| Crystal | Symmetry | System | Theory | Remark | Gallium-69 contact hyperfine constant [MHz] | ⁶⁹Ga anisotropic hyperfine parameter b (A∥ = a + 2b) [MHz] |
|---|---|---|---|---|---|---|
| wurtzite GaN | P63mc | Mn on Ga's site next to a vacancy of N, charge +1, spin 2, about Cs symmetry, nucleus: Ga with 4 N at 1.93 to 1.95 Å, 3.23 Å from the atom with the most spin, mean of 2 alike | HSE06 | the isotropic part lacks core polarization | 16.1 | 1.27 |
| monoclinic Ga2O3 | - | Mo substituting for Ga, charge +1, spin 1, on the Ga site with 6 O at a mean 2.00 Å, about C1 symmetry, nucleus: Ga with 4 O at 1.82 to 1.87 Å, 3.4 Å from the atom with the most spin | DD-PBE0 on HSE06 geometries | the isotropic part lacks core polarization | 24.6 | 1.59 |
| GaAs | - | Ta substituting for Ga, charge +1, spin 1/2, about D2d symmetry, nucleus: Ga with 4 As at 2.44 to 2.48 Å, 4.05 Å from the atom with the most spin, mean of 8 alike | DD-PBE0 on HSE06 geometries | the isotropic part lacks core polarization | 114 | 4.13 |